First-principles data

PBEsol run on B2 nickel monoaluminide, Ge_{Al} defect, 1-in-16 replacement finished: DOS within ~0.4 eV of E_F = 0.413 states/eV per atom
r²SCAN run on Ti6BGaSi in P-6 (remark: doubtful) finished: DOS within ~0.4 eV of E_F = 0.801 states/eV per atom
PBEsol run on Hf6CN5 in P2/m finished: DOS within ~0.4 eV of E_F = 0.274 states/eV per atom
PBE run on NaZn4As3 in R-3m, Li_{Zn} defect (4-fold site), Li doping level: 25% finished: DOS within ~0.4 eV of E_F = 0.293 states/eV per atom
LAK run on In2TeP in R-3m, Se substituting for P, 1 in 7 finished: DOS within ~0.4 eV of E_F = 0.223 states/eV per atom
r²SCAN run on Na3AgIn2 in Fd-3m, Zn_{Ag} defect, 1-in-4 replacement finished: DOS within ~0.4 eV of E_F = 0.331 states/eV per atom
AM05 run on TaWMo2Si8 in Pmmm, neutral Ta_{Si} defect (next to 4 Mo, 5 Si and 1 Ta), calculated in a cell of 24 atoms finished: DOS within ~0.4 eV of E_F = 0.252 states/eV per atom
WC run on SnGe4 in C2/m, neutral Sn-on-Ge antisite (site 2 of 4), 30-atom cell finished: DOS within ~0.4 eV of E_F = 0.052 states/eV per atom